{"compound": "MgAsP", "space_group": "C222, no. 21", "system": "(2+2) SL", "method": "DFT-PBEsol", "remark": "doubtful", "static dielectric constant": 14.4}
{"compound": "Hf2Ru2SiGe", "space_group": "P-6m2, no. 187", "system": "(2+2) SL", "method": "DFT-HSE06", "density of states within about 0.4 eV of the Fermi level [states/eV per atom]": 0.449}